According to DFT-LDA, iron carbide (Fe3C) (Pnma) (-1.5% biaxial strain in the (100) plane) has a net moment of 1.33 μB per atom. In experiments on unstrained Fe3C (cementite, Pnma), the saturation moment per atom is 1.2 μB (291 K, average per Fe atom at 18 C).